Within optB88-vdW, intermetallic Nb₄W₅Co (P4/mmm, no. 123) is found to have a calculated band gap of 0.00 eV. Within HSE12, Ga5Al3Se5S3 (P3m1) is found to have a calculated band gap of 1.98 eV. Cr₂AsTe₆ (P3̄1m, no. 162) (cell parameters taken from Cr₂SbTe₆) was studied in HSE, where its calculated band gap equals 0.00 eV. VW₃Se₅Te₃ (P3m1, no. 156) was studied in PBEsol+DMFT, where its calculated band gap equals 0.00 eV. Within r²SCAN, SnGe₄Si₇ (Cm, no. 8) (under biaxial strain of -3% in the (010) plane) is found to have a calculated band gap of 0.00 eV. Within rSCAN, TiMn4Al (F-43m) (-4.5% biaxial strain in the (111) plane) is found to have a calculated band gap of 0.00 eV. Within rev-vdW-DF2, C₆Cl₄O₂ (P2₁/c, no. 14) (under biaxial strain of +4.5% in the (001) plane) is found to have a calculated band gap of 1.54 eV. the strontium telluride Sr₂Te₃ (P1̄, no. 2) (cell parameters taken from Sr₂Se₃) was studied in AM05, where its calculated band gap equals 0.27 eV. the indium aluminum sulfide InAl₃S₄ (P6₃mc, no. 186) was studied in B1WC, where its calculated band gap equals 2.13 eV. CuFeCl₃I (P1, no. 1) was studied in HSE (remark: not the ground state), where its calculated band gap equals 1.80 eV. C₄GeSi₇ (P3m1, no. 156) was studied in r²SCAN, where its calculated band gap equals 0.00 eV. intermetallic TaCoIrAl₅ (P2, no. 3) (chemically ordered, Pmm2) was studied in r²SCAN+rVV10, where its calculated band gap equals 0.00 eV. Within HSE, bismuth oxytelluride (I4/mmm, no. 139) is found to have a calculated band gap of 0.36 eV. the lead cadmium selenide Pb₃CdSe₄ (P4/mmm, no. 123) (under biaxial strain of +2% in the (100) plane) was studied in HSE, where its calculated band gap equals 0.47 eV. Within r²SCAN, Hf₂Ir₂CoNiAl₂ (P4̄m2, no. 115) (ε_[100] = +2%, uniaxial) is found to have a calculated band gap of 0.00 eV. Rb6Fe2O5 (Cm) was studied in HSE, where its calculated band gap equals 2.55 eV.